Calculated properties

Within HSE06 hybrid DFT, AsCdPSi in I212121, #24 is found to have a ΔE_f of -0.23 eV/atom.
Within HLE17, the neutral W(Se) defect (site 2 of 4) in Mo2NbSe8W in Imm2, #44 (24-atom cell) is found to have a DOS within ~0.4 eV of E_F of 0.489 states/eV per atom.
The neutral v(Pd) defect (site 2 of 2) in Ba5Pd2Sn in Fmmm, #69 (32-atom cell) was studied in HSEsol, where its largest atomic spin magnetic moment equals 0.059 μB.
MoNbSe6W in Cm, #8 was studied in mBEEF, where its DOS within ~0.4 eV of E_F equals 0.354 states/eV per atom.
Within HSE06 hybrid DFT, HfMoO5 in C2/c (remark: doubtful: it relaxed to a cell whose proportions differ from the given one's by over 8%) is found to have a computed VBM–CBM gap of 3.66 eV.
Within HSE06 hybrid DFT, a (11-20) film of BaTiF6 (about 7 Å thick, with Br for the outermost F) is found to have a computed VBM–CBM gap of 3.23 eV.
Within HSE06 hybrid DFT, a (11-20)-oriented C2SSbZr4 surface in P-6m2, #187 (5.1 Å film) is found to have a workfunction of 3.54 eV.
Within MACE-MPA-0 (machine-learned potential), MnTe4Ti4 in I4/m, #87 is found to have an average volume per atom of 21.5 A^3/atom.
The Hg(In) defect in GaInN4Sc2 in R3m, #160 (1 in 4) was studied in r2SCAN meta-GGA, where its a-axis length equals 3.179 angstrom, its lattice parameter c equals 30.93 angstrom, its mean dopant–neighbour distance over the 6 closest atoms equals 2.378 angstrom and its relative change in mean atomic volume equals 0.802 %.
a (1 1 0)-oriented CHfN2Zr2 surface in I4/mmm, #139 (9.1 Å film) was studied in r²SCAN+D3(BJ), where its γ_surf equals 1.98 J/m2.
The Fe(Co) defect in full-Heusler Co2MnSn (1 in 16) was studied in r2SCAN meta-GGA, where its DOS within ~0.4 eV of E_F equals 0.510 states/eV per atom, its total spin magnetic moment of the cell equals 45.15 μB and its largest atomic spin magnetic moment equals 3.512 μB.
Within HISS+SOC, Hf2S3Te in Pm, #6 is found to have a computed VBM–CBM gap of 0.58 eV.
V6Ga2C in I4/mmm was studied in r2SCAN meta-GGA, where its a-axis length equals 5.750 angstrom and its lattice parameter c equals 6.926 angstrom.
Within r2SCAN meta-GGA, the (100) surface of Cd4ZnS4Te in Imm2 (8.3 Å film) is found to have a valence band maximum below the vacuum level of 5.35 eV.
Within DFT (PBEsol), a (1 0 0)-oriented Fe3Ir surface in Pmmn, #59 (8.0 Å film) (remark: doubtful) is found to have a workfunction of 5.22 eV.
Within HSE12, a (1 0 0)-oriented MnSn2Te4 surface in C2/m, #12 (20.3 Å film) is found to have a computed VBM–CBM gap of 0.00 eV.
Ca substituting for Mg in wurtzite MgSe in P63mc (1 in 18) was studied in r2SCAN meta-GGA, where its energy of substitution equals -0.92 eV.
The Sb(Ge) defect in As2GeTe4 in R-3m, #166 (1 in 4) was studied in optB88-vdW (remark: doubtful: it includes the strain energy of another functional's geometry), where its energy of substitution equals 0.41 eV.
CS3Sc4 in I4/mmm, #139 was studied in SevenNet-l3i5 (machine-learned potential), where its modulus of rigidity (Hill average) equals 62.92 GPa, its Hill Young's modulus E_H equals 156.7 GPa, its stiffness matrix element C11 equals 240.3 GPa, its stiffness matrix element C12 equals 49.26 GPa, its stiffness matrix element C13 equals 43.92 GPa and its stiffness matrix element C33 equals 178.4 GPa.
Within HSE06 hybrid DFT, the neutral Mo(Ti) defect in MoSnTi in I4/mmm, #139 (30-atom cell, from the pure elements) (remark: doubtful: it includes the strain energy of another functional's geometry) is found to have a ΔE_f of 0.90 eV.
a (1 1 0)-oriented CsCl-type AlOs surface (6.4 Å film) was studied in r²SCAN+rVV10, where its DOS within ~0.2 eV of E_F equals 0.914 states/eV per atom.
Within r2SCAN meta-GGA, CsCu2Np2RbS6 in Amm2, #38 is found to have a computed VBM–CBM gap of 0.83 eV.
Within PBEsol+D3(BJ), AgAlSe4Zn2 in I-42m, #121 is found to have a conduction-band effective mass of 0.10 m_e.
Within HSE06 hybrid DFT, a (1 1 0)-oriented PtTaZn2 surface in P4mm, #99 (4.0 Å film) is found to have a workfunction of 4.40 eV.